DFT results

r2SCAN+U gives orthorhombic titanium ruthenium oxide (Ti2RuO5) (space group Pmn2_1) an enthalpy of formation of -2.65 eV atom⁻¹.
r²SCAN predicts that trigonal manganese telluride (Mn2Te3) (space group P-31c) has an enthalpy of formation of -0.46 eV atom⁻¹.
GGA-PBEsol gives orthorhombic Cu-Sn compound Cu3Sn (space group Pmma) an enthalpy of formation of 0.07 eV atom⁻¹. Experiment gives Cu3Sn (ε) a formation enthalpy of -31 kJ/mol (298 K).
r²SCAN predicts that Ba3RhAs3 (space group Cmcm) has an enthalpy of formation of -0.96 eV atom⁻¹.
r²SCAN gives orthorhombic indium aluminum oxide (InAl3O6) (space group Pna2_1) an enthalpy of formation of -2.90 eV atom⁻¹.
r²SCAN predicts that orthorhombic barium molybdenum arsenide (Ba3Mo2As4) (space group Cmmm) has an enthalpy of formation of -0.91 eV atom⁻¹.
r²SCAN gives tetragonal Mn-Pd-Be compound MnPdBe (space group P4/mmm) an enthalpy of formation of -0.38 eV atom⁻¹.
r2SCAN+rVV10 predicts that cubic WSi2O7 (space group Pa-3) has an enthalpy of formation of -2.71 eV atom⁻¹.
HSE gives rhombohedral Rh(NO3)3 (space group R-3c) an enthalpy of formation of -0.33 eV atom⁻¹.
r2SCAN+rVV10 gives ReBr2Cl2 (space group Fdd2) an enthalpy of formation of -0.57 eV atom⁻¹.
r2SCAN+rVV10 gives trigonal Al3Si4Sb3 (space group P3) an enthalpy of formation of -0.09 eV atom⁻¹.
r2SCAN+rVV10 predicts that ZrAs2O5 (space group C2/c) has an enthalpy of formation of -2.15 eV atom⁻¹.
r²SCAN predicts that orthorhombic Mn-Ir compound Mn5Ir3 (space group Pbam) has an enthalpy of formation of -0.43 eV atom⁻¹.
r²SCAN predicts that HfMnZn2 (space group P21) has an enthalpy of formation of -0.19 eV atom⁻¹.
r²SCAN predicts that cubic cesium strontium silicide (Cs2SrSi4) (space group P2_13) has an enthalpy of formation of -0.22 eV atom⁻¹.
r²SCAN gives V8MoGe (space group P2/m) an enthalpy of formation of -0.14 eV atom⁻¹.
r2SCANh gives trigonal praseodymium yttrium hydride (PrY3H6) (space group P-3m1) an enthalpy of formation of -0.72 eV atom⁻¹.
r²SCAN gives monoclinic strontium tungsten germanide (SrW4Ge) (space group P2_1/m) an enthalpy of formation of -0.15 eV atom⁻¹.
r²SCAN predicts that orthorhombic nickel germanide (Ni9Ge) (space group Pmmm) has an enthalpy of formation of -0.01 eV atom⁻¹.
r²SCAN gives monoclinic ZnSi2O5 (space group Pc) an enthalpy of formation of -2.67 eV atom⁻¹.
r²SCAN gives cubic yttrium titanium palladium antimonide (Y3TiPd4Sb4) (space group P-43m) an enthalpy of formation of -1.05 eV atom⁻¹.
r2SCAN+rVV10 predicts that trigonal indium gallium selenide (InGaSe) (space group P-3m1) has an enthalpy of formation of -0.39 eV atom⁻¹.
r²SCAN gives orthorhombic calcium oxide (Ca3O2) (space group Cmcm) an enthalpy of formation of -2.54 eV atom⁻¹.
r²SCAN gives hexagonal vanadium copper silicide (VCuSi) (space group P6_3/mmc) an enthalpy of formation of -0.26 eV atom⁻¹.
r2SCAN+rVV10 gives triclinic In9C20F15 (space group P1) (no spin) an enthalpy of formation of -1.26 eV atom⁻¹.
r2SCAN+rVV10 gives ZnInGaS4 (space group I-4) an enthalpy of formation of -0.85 eV atom⁻¹.
r²SCAN gives monoclinic ytterbium molybdenum nitride (Yb2MoN4) (space group P2_1/c) an enthalpy of formation of -1.07 eV atom⁻¹.
r2SCAN+rVV10 predicts that monoclinic platinum gallium tantalum telluride (PtGaTaTe5) (space group P2_1/m) (no spin) has an enthalpy of formation of -0.35 eV atom⁻¹.
r²SCAN predicts that triclinic SrCu3SbO5 (space group P-1) has an enthalpy of formation of -1.42 eV atom⁻¹.
r2SCANh predicts that tetragonal chromium niobium oxide (CrNb2O6) (space group P4_2/mnm) has an enthalpy of formation of -2.77 eV atom⁻¹.
r²SCAN predicts that monoclinic yttrium manganese iron oxide (YMnFeO4) (space group P2/m) has an enthalpy of formation of -2.55 eV atom⁻¹.
r2SCAN+rVV10 predicts that triclinic InSnBSe5 (space group P-1) has an enthalpy of formation of -0.29 eV atom⁻¹.